Ba1 Nb1 O6 Si1 Sr1 (F4̄3m); PBEsol; energy of formation: -2.85 eV per atom
Hg1 Mg1 Se4 Zn2 (I4̄2m); r2SCAN; energy of formation: -0.84 eV per atom
Cd2 Cu1 In1 S4 (I4̄2m); r2SCAN+rVV10; energy of formation: -0.70 eV per atom
As1 Ge1 W1 (C2/m); r2SCAN; energy of formation: -0.01 eV per atom
Zn₂SiO₄ phase II; r2SCAN; energy of formation: -2.25 eV per atom [experimental value: Zn2SiO4 (R-3): formation enthalpy -1636.7 kJ/mol (298 K)]
NiAs-type MgPo (P6₃/mmc); r2SCAN; energy of formation: -0.72 eV per atom
F1 P1 Sr1 Zn1 (P4/nmm); r2SCAN; energy of formation: -2.12 eV per atom
YCoBC (P4/nmm); r2SCAN; energy of formation: -0.44 eV per atom
Ga1 Ge2 Na5 (Ibam); r2SCAN; energy of formation: -0.10 eV per atom
Au1 Cs3 Si4 (Pmmn); r2SCAN; energy of formation: -0.24 eV per atom
P2 Pb2 S6 (P2₁/c); r2SCAN+rVV10; energy of formation: -0.55 eV per atom
Bi1 Ga1 La1 Sb1 (C222₁); r2SCAN; energy of formation: -0.76 eV per atom